Calculated properties

* La5SbTe4 [I4/mmm, tetragonal]: r²SCAN+rVV10 field gradient Vzz (Sb) -0.66 ×10²¹ V/m², field gradient's asymmetry (Sb) 0.00, quadrupole coupling size (Sb) 8.62 MHz, highest NQR line (Sb) 2.59 MHz
* YNb(PO4)2(SO4) [Cc]: DFT-r2SCAN calculated least direct gap 2.96 eV
* AgSe3 [I4/mmm, tetragonal]: DFT-r2SCAN formation energy 0.1 eV per atom
* Hf2MnFe5B2 [P4/mbm, tetragonal]: DFT-r2SCAN electrons per atom (filled shells, Hf 5d) 3.1, band centre from the Fermi level (filled shells, Hf 5d) -2.92 eV, electrons per atom (filled shells, Mn 3d) 5.7, band centre from the Fermi level (filled shells, Mn 3d) -2.09 eV, electrons per atom (filled shells, Fe 3d) 6.8, band centre from the Fermi level (filled shells, Fe 3d) -2.32 eV
* Ag2VO3F [P21/c]: DFT-HSE06 calculated least direct gap 2.94 eV, calculated band gap with spin-orbit coupling 2.91 eV
* Sr2RhGe [R3m, rhombohedral]: r²SCAN+rVV10 interband ε2 (0.5 eV) 46, interband ε2 (0.75 eV) 18, interband ε2 (1 eV) 11, interband ε2 (1.25 eV) 12, interband ε2 (1.5 eV) 9.1, interband ε2 (2 eV) 5.6
* Bi3ScO6 [R-3, rhombohedral]: DFT-r2SCAN mean electron effective mass 1.10 electron masses
* Y2CoGe2 [C2/m]: DFT-r2SCAN electrons per atom (filled shells, Ge 4p) 3.1, band centre from the Fermi level (filled shells, Ge 4p) -2.79 eV